Simulation summary

r²SCAN gives O-deficient site (V_O) with added N close to the a-Al2O3/a-In3GaZn2O8 interface (at a depth of 6.7 Å in amorphous In3GaZn2O8 from interface 2) (remark: one site in one model; a metastable level in HSE06; the glass itself may hold the carrier; the defect moves or rebonds away from this site; includes a wider rearrangement of the stack; an unsure charge correction; the same calculation in HSE06 missed its lab check) an E_t − E_v (+4/+3), a-In3GaZn2O8 of 0.94 eV.

HSE predicts that N_O near the a-HfO2/a-In3GaZn2O8 interface (interface 1, depth 0.5 Å into a-HfO2, CN(Hf) = 2, CN(In) = 1, CN(Zn) = 1) (remark: one site in one model; a metastable level; includes a wider rearrangement of the stack; not converged with the cell's size; this method missed its lab check) has an E_t − E_v (+4/+3), a-In3GaZn2O8 of 2.17 eV, an energy from the +4/+3 transition level up to the amorphous In3GaZn2O8 CBM of 0.09 eV, an E_t − E_v (+4/+3), a-HfO2 of 2.59 eV, an energy from the +4/+3 transition level up to the amorphous HfO2 CBM of 2.96 eV, an E_t − E_v (+4/+2), a-In3GaZn2O8 of 1.50 eV and an E_t − E_v (+3/+2), a-In3GaZn2O8 of 0.84 eV.